Within PBE, orthorhombic Cs₄ClBr₃ (Cmmm, #65) (biaxial ε_∥ = -1.5%, (001) plane) is found to have a volume of 39.9 Å³ per atom.
orthorhombic AlGaIn₂Sb₄ (Fmm2, #42) (biaxial ε_∥ = +1.5%, (001) plane) was studied in MACE-MPA-0+D3(BJ) (machine-learned potential), where its volume equals 31.9 Å³ per atom.
tetragonal Al₃PAs₂ (I4̄m2, #119) was studied in PBE, where its volume equals 22.6 Å³ per atom.
rhombohedral AlScN₂ (R3m, #160) was studied in r²SCAN, where its volume equals 12.5 Å³ per atom.
tetragonal Mg₄CdO₅ (I4̄m2, #119) (biaxial ε_∥ = +1.6%, (001) plane) was studied in PET-OMat-S (machine-learned potential), where its volume equals 13.2 Å³ per atom.
rhombohedral Hf₃Ge₃N₈ (R3̄m, #166) was studied in PBEsol, where its volume equals 11.6 Å³ per atom.
Ba2ZrSnO6 (P4/mmm) was studied in rigid-ion Morse (force field), where its volume equals 14.4 Å³ per atom.
orthorhombic TiHfAl₄O₁₀ (Amm2, #38) (biaxial ε_∥ = -2.4%, (001) plane) was studied in r²SCAN, where its volume equals 10.2 Å³ per atom.